Computed values

(Mg + Sb)-doped rutile TiO2 (12-f.u. cell, Ti sites substituted with 2 Mg and 4 Sb), lowest arrangement found, stress-free, space group Pmmn / DFT (PBEsol) (remark: not checked against measurements) / calculated band gap: 2.0 eV